- monoclinic Hf2Ti3VN6 [Cm], +1.5% strain along the [001] axis, no transverse cell relaxation: DFT (PBEsol) average nearest-neighbour interatomic distance 2.089 Å, minimum distance from Hf to its nearest neighbors 2.096 Å, maximum distance from Hf to its first-shell neighbors 2.248 Å
- rhombohedral ordered SnSe0.5Te0.5 [R-3m], constrained to the Ge2SeTe lattice: DFT (PBEsol) average nearest-neighbour interatomic distance 2.833 Å, average Sn-site bond length (6 nearest neighbors) 2.869 Å